Simulation summary

CoFe$_{8}$Pd$_{3}$ (P2/m) by EAM (force field) -> bulk modulus B$_{0}$ 147 GPa
Eu$_{3}$SnTe$_{5}$Zn (R3m), +1.5% (0001) biaxial strain by r2SCAN -> V/N 33 Å³/atom
Yb$_{2}$O$_{2}$Se (ytterbium oxyselenide) (P$\bar{3}$m1), pressurized to 3 GPa by PET-OMat-S (machine-learned potential) -> single-crystal elastic constant C44 83.56 GPa, VRH Poisson's ratio 0.282, longitudinal acoustic velocity (polycrystalline average) 4.872 km s⁻¹, transverse wave speed c$_{T}$ in a polycrystalline solid 2.683 km s⁻¹, Debye temperature from elastic constants 352.3 K
AlAs$_{4}$Ga$_{6}$P$_{3}$ (Imm2) by HSE06 -> calculated E$_{g}$^dir 2.064 eV
Cu$_{2}$TaW$_{3}$ (Cmmm), ε_[010] = -3%, uniaxial by HISS -> V/N 15 Å³/atom
Fe6CoNi5 (P2/m) by PBEsol+DMFT -> highest long-lived on-site d-electron moment in the paramagnetic (PM) phase 2.062 μB, maximum short-time (τ = 0) d-shell moment 2.492 μB
C$_{2}$GaNb$_{3}$ (P6$_{3}$/mmc) by OFR2 -> electronic density of states near the Fermi level (within about 0.4 eV) 0.313 states/eV per atom
C$_{4}$H$_{9}$N$_{7}$ (P2$_{1}$/m), pressurized to 6 GPa by r²SCAN+D3(BJ) -> longest H–X distance (X = first-shell neighbor) 1.075 Å, ΔV/V -19.35 %
Pd$_{2}$Pt$_{7}$ (P$\bar{3}$1m) by r2SCAN -> mass per unit volume 19.13 g/cc, average nearest-neighbor distance 2.773 Å, unit-cell parameter a 4.815 Å, c lattice constant 6.824 Å, mean distance between the platinum site and the 12 closest atoms 2.783 Å
Fe$_{3}$In (P6$_{3}$/mmc), up-up-down spin configuration by r2SCAN -> total magnetic moment per atom 0.6 μB per atom
CsHfSb (P4/nmm) by LDA (VWN) -> electronic density of states near the Fermi level (within about 0.2 eV) 1.071 states/eV per atom
Co$_{4}$CuNiPt$_{4}$ (Cm), pressurized to 6 GPa by HSE12s -> total magnetic moment per atom 1.1 μB per atom